Relaxed structures from a DFT study of an As dangling bond (backed by three Ga) near the interface of HfO2 on GaAs(110)

They can include metastable forms and reference structures, such as a clean host or a free molecule. Learned potentials proposed many of the starting structures, and made any amorphous part.

A reaction's end (As48Ga48H5Hf39O79, net moment 1 μB), relaxed in HSE06:
219
Lattice="11.3358 0 0 0 12.0234 0 -0.0142 0.5917 27.5038" pbc="T T T"
As 7.058 0.116 -0.002
Ga 8.202 2.286 0.082
As 1.263 0.122 0.297
As 6.903 4.39 0.293
Ga 2.85 2.056 0.435
As 1.357 4.047 0.461
Ga 8.702 10.382 0.48
Ga 2.663 10.166 0.564
Ga 8.526 6.164 0.65
As 1.289 8.096 0.724
As 7.355 8.314 0.661
Ga 2.635 6.05 0.799
Ga 5.869 0.176 2.194
As 9.834 2.174 2.179
Ga 0.041 0.228 2.398
As 4.327 2.109 2.415
Ga 5.682 4.168 2.417
As 4.332 10.232 2.362
Ga 0.006 4.07 2.477
As 4.34 6.203 2.507
Ga 5.724 8.229 2.509
As 9.987 6.126 2.579
As 9.983 10.246 2.554
Ga 11.276 8.194 2.713
As 7.116 0.149 4.338
Ga 8.555 2.136 4.288
As 1.472 0.189 4.419
Ga 2.961 2.138 4.445
As 1.502 4.129 4.437
As 7.113 4.128 4.424
Ga 2.911 10.213 4.397
Ga 8.514 6.127 4.519
Ga 2.896 6.16 4.499
As 7.144 8.172 4.499
Ga 8.534 10.199 4.507
As 1.506 8.186 4.563
As 9.981 2.147 6.318
Ga 0.074 0.146 6.445
Ga 0.088 4.133 6.442
As 4.309 10.165 6.422
Ga 5.74 12.157 6.359
As 4.327 2.136 6.473
Ga 5.744 4.133 6.461
As 4.324 6.145 6.503
As 9.988 6.136 6.481
Ga 0.065 8.145 6.541
Ga 5.732 8.155 6.488
As 9.995 10.161 6.482
Ga 8.591 2.126 8.335
As 7.182 12.134 8.335
Ga 2.888 10.131 8.433
Ga 2.903 2.116 8.468
As 1.506 4.138 8.454
As 7.163 4.134 8.466
Ga 2.939 6.122 8.536
Ga 8.61 6.124 8.505
As 1.495 8.119 8.525
As 7.174 8.135 8.477
Ga 8.612 10.128 8.504
As 1.48 12.147 8.47
As 10.073 2.135 10.297
Ga 5.697 12.089 10.275
As 4.284 10.105 10.427
As 4.314 2.091 10.457
Ga 0.178 4.118 10.509
Ga 5.7 4.112 10.458
As 10.035 6.105 10.511
Ga 5.738 8.118 10.463
As 10.082 10.097 10.497
Ga 0.125 12.126 10.538
As 4.3 6.134 10.581
Ga 0.167 8.077 10.595
Ga 8.505 2.094 12.143
As 7.297 12.043 12.081
As 7.114 4.079 12.436
Ga 8.494 6.088 12.425
As 7.136 8.132 12.446
As 1.584 4.061 12.539
Ga 8.658 10.033 12.491
Ga 2.956 10.128 12.521
Ga 3.024 2.045 12.568
As 1.574 8.071 12.633
As 1.534 12.113 12.591
Ga 3.028 6.043 12.778
As 10.142 2.15 13.899
Ga 6.005 12.067 14.053
As 4.504 1.963 14.514
Ga 5.799 4.096 14.546
Ga 0.115 4.348 14.54
As 9.734 6.102 14.491
Ga 11.231 8.07 14.455
Ga 5.814 8.187 14.53
As 4.39 10.228 14.455
Ga 11.254 12.102 14.516
As 9.887 10.103 14.615
As 4.478 6.139 14.781
O 1.366 5.577 15.244
H 8.552 1.249 15.431
O 7.283 11.94 15.423
O 9.166 2.02 15.485
H 6.799 8.451 15.714
H 11.261 3.5 16.027
O 7.032 4.111 16.008
O 0.102 0.657 16.405
O 0.398 8.145 16.354
Hf 4.205 12.033 16.602
Hf 8.327 5.594 16.82
Hf 1.517 6.417 16.911
O 8.643 7.902 17.248
O 5.789 1.148 17.305
Hf 7.176 11.581 17.328
O 2.975 1.292 17.432
Hf 10.289 2.304 17.373
Hf 10.195 9.106 17.364
O 8.906 3.796 17.539
O 6.524 6.297 17.454
O 2.679 10.835 17.486
O 3.221 7.552 17.594
O 5.325 10.546 17.551
Hf 6.883 2.848 17.653
O 2.828 4.989 17.708
O 8.424 1.276 17.838
O 5.03 3.786 17.843
O 8.919 10.671 17.821
O 0.089 5.606 17.958
Hf 4.613 5.957 17.979
Hf 1.201 12.265 18.062
O 1 2.514 18.195
Hf 3.108 3.099 18.384
Hf 3.675 9.357 18.438
O 0.023 10.501 18.665
O 8.677 6.004 18.817
Hf 7.377 7.598 18.944
O 10.736 1.044 19.043
O 10.644 7.997 19.074
O 5.225 7.766 19.207
O 7.15 11.81 19.481
Hf 9.222 11.845 19.553
O 7.074 3.244 19.689
Hf 10.522 5.933 19.665
O 10.43 3.672 19.833
O 2.122 9.146 19.836
O 7.61 9.304 19.887
O 1.878 0.727 19.986
O 4.272 2.191 20.036
O 2.177 3.814 20.048
O 4.862 5.254 19.977
O 4.227 10.388 20.148
Hf 0.631 2.483 20.396
Hf 0.107 9.268 20.368
Hf 6.254 10.522 20.692
Hf 8.723 3.496 20.929
O 7.175 6.878 20.85
O 8.882 1.351 20.966
Hf 5.466 3.487 20.974
O 0.619 6.391 21.071
O 10.039 10.704 21.053
Hf 3.432 0.653 21.239
O 9.316 5.405 21.269
Hf 5.197 6.824 21.251
O 3.232 7.11 21.44
Hf 2.221 5.189 21.589
O 5.359 12.149 21.634
O 10.04 8.147 21.678
Hf 3.083 9.201 21.701
O 5.23 8.857 21.879
O 0.114 1.337 22.066
O 0.894 3.721 22.148
O 7.148 4.387 22.13
O 1.111 8.969 22.211
O 4.06 4.319 22.264
O 7.495 10.922 22.364
O 3.017 11.092 22.53
O 2.869 1.901 22.618
Hf 8.1 6.323 22.605
O 5.879 2.359 22.733
Hf 9.161 9.648 22.73
Hf 9.626 0.962 22.848
O 9.267 3.055 22.85
Hf 0.156 7.304 23.048
O 5.814 6.558 23.193
O 7.697 8.337 23.33
O 1.74 5.955 23.396
Hf 6.213 12.325 23.415
O 9.933 6.137 23.637
Hf 0.937 2.427 23.733
O 10.004 11.203 23.784
Hf 5.754 8.686 23.909
O 3.488 8.892 23.944
O 7.873 1.192 24.043
Hf 4.185 3.072 23.988
Hf 7.547 3.229 24.001
O 10.214 8.664 24.183
O 5.495 10.642 24.293
O 4.546 0.979 24.508
O 7.757 5.366 24.493
Hf 3.384 11.389 24.532
O 10.688 1.49 24.602
O 1.684 12.454 24.648
O 3.963 5.071 24.798
O 2.38 3.251 24.857
O 0.144 4.29 24.92
O 5.882 3.579 25.034
Hf 5.768 5.725 25.2
O 0.846 7.33 25.172
Hf 1.985 5.285 25.289
O 0.93 9.91 25.345
Hf 9.771 5.136 25.367
Hf 11.27 11.708 25.378
O 5.654 7.667 25.569
Hf 2.518 8.57 25.665
O 8.779 3.412 25.78
Hf 10.709 8.609 26.073
O 3.392 10.342 26.303
O 3.079 6.801 26.421
O 9.729 6.81 26.582
O 9.992 10.471 26.599
H 3.901 2.63 26.789
H 6.445 8.819 26.967
